## near-interfacial V_O (F added) in Al2O3/Si(001), 0.2 Å into the amorphous Al2O3 from interface 1, the upper (001) face of Si against Al2O3
r²SCAN results
remark: one site in one model; not checked against measurements
binding energy (positive if bound) relative to interstitial F 7.1 Å into the amorphous Al2O3 (Fermi level at the VBM of Si): 0.41 eV
binding energy (positive if bound) relative to interstitial F 7.1 Å into the amorphous Al2O3 (Fermi level at mid-gap of Si): -0.35 eV
binding energy (positive if bound) relative to interstitial F 7.1 Å into the amorphous Al2O3 (Fermi level at the CBM of Si): -0.63 eV